First-principles data

a-InGaZnO₄, O atom (bonded to 1 In, 1 Ga and 1 Zn; 1.78 Å from the defect) at interstitial H (charge -1; as a hydroxyl; nearest metals Zn at 2.4 Å, Ga at 2.7 Å, In at 2.8 Å, In at 2.9 Å and Zn at 3.3 Å) | DFT-r2SCAN (remark: not checked against measurements; a learned potential made the glass; metals trap two of the electrons, and in HSE06 such forms are almost never as stable as charge +1; includes a lasting rearrangement of the glass; without the cell's charged background, about 0.2 eV higher per unit of positive charge; with the core hole its sign may differ) | initial-state O 1s core-level shift (CLS) from the mean O binding energy in the defect-free film: 0.00 eV | initial-state O 1s core-level binding energy shift relative to the same atom in the defect-free structure: 0.03 eV